{"formula": "H3PO4-mediated aqueous Si–O bond hydrolysis in the Si(OH)3-OSi(NH2)3 cluster model of SiO_xN_y", "case": "microsolvated by 3 extra waters, 1 mol/L etchant, associative route", "xc": "ωB97M-V/C-PCM//B3LYP-D4", "remark": "this method missed its lab check; in ωB97M-V/SMD it lies below a neighboring minimum, so is no barrier from that side", "Gibbs free energy of TS2 (2 H transfers) relative to the separated reactants at 25 °C [kJ/mol]": 73.3, "ΔG‡ for Si-O bond cleavage via TS3 measured from the separated reactants at 25 °C [kJ/mol]": 63.7}
{"formula": "the aqueous cleavage of the Y-O bond of Y(OH)F(H2O)-OY(OH)2(H2O) (a cluster model of Y2O3) by HF2⁻", "case": "3 further explicit waters, etchant at 1 mol/L, a path on which the metal first binds the new group", "xc": "LC-ωPBE-D3(BJ)/SMD//B3LYP-D4", "remark": "this method missed its lab check; includes the metal's uptake of water; the metal may hold too few waters; forms with a further bridge, which can be much lower, were left out", "ΔG(separated reactants → transition state 2) for forming the Y–F bond at 25 °C [kJ/mol]": -91.1, "Gibbs free energy of the second intermediate (bond intact, new non-water ligand on the metal) relative to the separated reactants at 25 °C [kJ/mol]": -136.2, "Gibbs energy of the third transition state relative to the separated reactants (Y-O forms and Y-O breaks, 25 °C) [kJ/mol]": -88.8}
{"formula": "H2SO5 oxidation of the Ge–Ge linkage of Ge(GeH3)(OH)2-GeH3 (a molecular model of germanium) in water", "case": "multi-step oxidation pathway, 3 extra explicit waters, 1 mol L⁻¹ pre-associated etchant", "xc": "ωB97M-V/SMD//B3LYP-D4", "remark": "this method missed its lab check; probably too high, as this functional overestimates saddles with a long O-O bond", "Gibbs energy of the second transition state relative to the separated reactants (2 Ge-O bonds form, Ge-Ge breaks, O-O breaks and 2 H transfers, 25 °C) [kJ/mol]": 102.2}
{"formula": "the aqueous cleavage of the Si-O bond of Si(OH)3-OC2H5 (a cluster model of deposited SiO2) by water", "case": "3 further explicit waters, in pure water, associative path", "xc": "LC-ωPBE-D3(BJ)/SMD//B3LYP-D4", "remark": "this method missed its lab check; in ωB97M-V/SMD it lies below a neighboring minimum, so is no barrier from that side", "Gibbs free energy of TS2 (2 H transfers) relative to the separated reactants at 25 °C [kJ/mol]": 87.9, "TS3 Gibbs energy vs. free reactants (2 H transfers, 25 °C) [kJ/mol]": 88.8, "free energy of the Si–O bond-breaking transition state TS4 relative to the isolated reactants at 25 °C [kJ/mol]": 58.8}
{"formula": "the aqueous cleavage of the Hf-O bond of HfF3-OSi(OH)3 (a cluster model of a silicate of Hf) by HF2⁻", "case": "3 further explicit waters, etchant at 1 mol/L, a path on which the metal first binds the new group", "xc": "LC-ωPBE-D3(BJ)/SMD//B3LYP-D4", "remark": "this method missed its lab check; includes the metal's uptake of water; the metal may hold too few waters; forms with a further bridge, which can be much lower, were left out", "ΔG(TS2, Hf–F formation + H transfer) vs. separated reactants at 25 °C [kJ/mol]": -65.4, "Gibbs free energy of the second intermediate (bond intact, new non-water ligand on the metal) relative to the separated reactants at 25 °C [kJ/mol]": -116.7, "Gibbs free energy of the third intermediate (bond intact, new non-water ligand on the metal) relative to the separated reactants at 25 °C [kJ/mol]": -124.3}
{"formula": "aqueous cleavage of the Ge-Si bond of Ge(OH)2-Si on an edge of a ten-atom cage cut from silicon and capped with H, as on a (100) face, with Si elsewhere (a cluster model of SiGe) by HF", "case": "microsolvated by 3 extra waters, 1 mol/L etchant, associative route", "xc": "ωB97M-V/SMD//B3LYP-D4", "remark": "this method missed its lab check; no saddle was found, so a constrained structure stands in for it", "Gibbs free energy of TS2 (Ge–Si bond cleavage) relative to the separated reactants at 25 °C [kJ/mol]": 125.3}
{"formula": "neutral Si–Ge bond hydrolysis in SiH2(GeH3)–GeH3 (SiGe cluster model) in water", "case": "pure water, 2 explicit water molecules added, direct reaction, no adduct formed", "xc": "r2SCAN-D4/SMD//B3LYP-D4", "remark": "this method missed its lab check; in ωB97M-V/SMD it lies below a neighboring minimum, so is no barrier from that side", "Gibbs free energy of TS2 (2 H transfers) relative to the separated reactants at 25 °C [kJ/mol]": 86.0}
{"formula": "HF(aq) cleavage of Si-O in Si(CH2CH2CF3)(OH)2-OSiH3, a model cluster for a low-k film or a monolayer of silane", "case": "microsolvated by 3 extra waters, 1 mol/L etchant, associative route", "xc": "LC-ωPBE-D3(BJ)/SMD//B3LYP-D4", "remark": "this method missed its lab check; in ωB97M-V/SMD it lies below a neighboring minimum, so is no barrier from that side", "free energy of the hydrogen-transfer transition state TS2 with respect to the isolated reactants at 25 °C [kJ/mol]": 53.4, "ΔG‡ for Si-O bond cleavage via TS3 measured from the separated reactants at 25 °C [kJ/mol]": 56.2}
{"formula": "reaction in which HCl cleaves the Zr–N bond of Zr(OH)3-NH2, a model fragment of an oxidised zirconium nitride surface, in an aqueous medium", "case": "1 M pre-complexed etchant, +3 explicit H2O, new metal-ligand bond forms first", "xc": "LC-ωPBE-D3(BJ)/SMD//B3LYP-D4", "remark": "this method missed its lab check; includes the metal's uptake of water; the metal may hold too few waters", "ΔG‡_TS2 vs. infinitely separated reactants, Zr-O formation with Zr-N scission, 25 °C [kJ/mol]": -86.8}
{"formula": "the aqueous cleavage of the Si-Si bond of Si(OH)3-SiH2PH2 (a cluster model of phosphorus-doped silicon) by OH⁻", "case": "3 further explicit waters, etchant at 1 mol/L, associative path", "xc": "r2SCAN-D4/SMD//B3LYP-D4", "remark": "this method missed its lab check; in ωB97M-V/SMD it lies below a neighboring minimum, so is no barrier from that side", "Gibbs free energy of TS2 (Si–Si bond cleavage) relative to the separated reactants at 25 °C [kJ/mol]": 17.1}
{"formula": "Sc-N bond breaking by HF(aq) plus H3O⁺(aq) in ScN modeled as a ScCl2(H2O)-NHSc(OH)2(H2O) cluster", "case": "1 M pre-complexed etchant, +3 explicit H2O, new metal-ligand bond forms first", "xc": "LC-ωPBE-D3(BJ)/SMD//B3LYP-D4", "remark": "this method missed its lab check; no saddle was found, so a constrained structure stands in for it; a structure keeps a stray imaginary mode; includes the metal's uptake of water; the metal may hold too few waters; forms with a further bridge, which can be much lower, were left out", "Gibbs free energy of TS2 (Sc–N bond cleavage) relative to the separated reactants at 25 °C [kJ/mol]": -123.3}
{"formula": "HF cleavage of the Si-O bond of Si(OH)3-OSi(CH3)3, a cluster model of a silylated oxide or low-k film, in water", "case": "microsolvated by 3 extra waters, 1 mol/L etchant, associative route", "xc": "PBE0-D3(BJ)/SMD//B3LYP-D4", "remark": "this method missed its lab check; in ωB97M-V/SMD it lies below a neighboring minimum, so is no barrier from that side", "free energy of the hydrogen-transfer transition state TS2 with respect to the isolated reactants at 25 °C [kJ/mol]": 46.0}